DFT results

formula, symmetry, case, functional, remark, result
beta1-trinickel silicide, -, "Au_Si defect, substituted fraction x = 1/8", hybrid DFT (HSE06), -, "near-Fermi-level density of states (DOS, window half-width ≈ 0.4 eV) 0.567 states/eV per atom"
La2Mg6Si3, "P31m, #157", "Zr_La defect, substituted fraction x = 1/12", hybrid DFT (HSE06), -, "near-Fermi-level density of states (DOS, window half-width ≈ 0.4 eV) 0.176 states/eV per atom"
manganese aluminum, "Pm-3m, #221", "Li_Mn defect, substituted fraction x = 1/16", hybrid DFT (HSE06), -, "near-Fermi-level density of states (DOS, window half-width ≈ 0.4 eV) 0.285 states/eV per atom; spin polarisation of the electronic states near the Fermi level -45.81 %; total spin magnetic moment of the cell 55.14 Bohr magnetons; largest on-site spin moment 4.014 Bohr magnetons"
Ti5ZrC6, "P4/mmm, #123", "V_Zr (q = 0) defect, calculated in a cell of 48 atoms", DFT (r2SCAN), -, "near-Fermi-level density of states (DOS, window half-width ≈ 0.4 eV) 0.194 states/eV per atom"
CuSr, "Pnma, #62", "B_i (q = 0) defect, calculated in a cell of 32 atoms", DFT (r2SCAN), -, "near-Fermi-level density of states (DOS, window half-width ≈ 0.4 eV) 0.554 states/eV per atom"
NiCu2Al, P4/mmm, "In substituting for Al, 1 in 8", hybrid DFT (HSE06), -, "near-Fermi-level density of states (DOS, window half-width ≈ 0.4 eV) 0.333 states/eV per atom"
Co2RuTa, "I4/mmm, #139", "V_Ru (q = 0) defect, calculated in a cell of 32 atoms", DFT (r2SCAN), -, "near-Fermi-level density of states (DOS, window half-width ≈ 0.4 eV) 1.054 states/eV per atom"
Sn3RhLa, "I4mm, #107", "B_i (q = 0) defect, calculated in a cell of 25 atoms", r2SCAN+SOC, -, "near-Fermi-level density of states (DOS, window half-width ≈ 0.4 eV) 0.378 states/eV per atom"
Ta2Zr13Hf9N24, "P31m, #157", small pair separation, hybrid DFT (HSE06), -, "near-Fermi-level density of states (DOS, window half-width ≈ 0.4 eV) 0.216 states/eV per atom"
Ir7Co5, "Cmmm, #65", -, DFT-PBEsol, -, "near-Fermi-level density of states (DOS, window half-width ≈ 0.4 eV) 1.282 states/eV per atom; spin polarisation of the electronic states near the Fermi level -5.33 %; Voigt–Reuss–Hill shear modulus 185.2 GPa; Hill-averaged Young's modulus 462.5 GPa; Γ-point frequency of the computational cell's topmost phonon branch 249.6 cm⁻¹; largest on-site spin moment 1.290 Bohr magnetons"
NbMo3Al2C2, P3m1, "neutral C vacancy (next to 6 Mo), 32-atom cell", DFT (r2SCAN), -, "near-Fermi-level density of states (DOS, window half-width ≈ 0.4 eV) 0.431 states/eV per atom"
PtAlO4, I41md, "S substituting for O (next to 2 Al and 1 Pt), 1 in 16", N12, -, "near-Fermi-level density of states (DOS, window half-width ≈ 0.4 eV) 0.447 states/eV per atom"
Pt3Au2Cu4, C2/m, "neutral Cu-on-Pt antisite (next to 3 Au, 6 Cu and 3 Pt), 36-atom cell", r2SCAN-L, -, "near-Fermi-level density of states (DOS, window half-width ≈ 0.4 eV) 0.416 states/eV per atom"
CaNi2, P63/mmc, -, DFT (r2SCAN), "doubtful: the average over energy may be far from the value at the Fermi level itself, and can even change the other way", "near-Fermi-level density of states (DOS, window half-width ≈ 0.4 eV) 0.842 states/eV per atom"
Zr12PdIn3, P4/mmm, "Ti substituting for Zr (site 3 of 5), 8.33% Ti", hybrid DFT (HSE06), -, "near-Fermi-level density of states (DOS, window half-width ≈ 0.4 eV) 0.823 states/eV per atom"
Fe2Pt9Zn, P4/mmm, "neutral Fe-on-Pt antisite (site 1 of 4), 48-atom cell", DFT-PBEsol, -, "near-Fermi-level density of states (DOS, window half-width ≈ 0.4 eV) 0.897 states/eV per atom; spin polarisation of the electronic states near the Fermi level -23.90 %; total spin magnetic moment of the cell 37.49 Bohr magnetons; largest on-site spin moment 3.255 Bohr magnetons"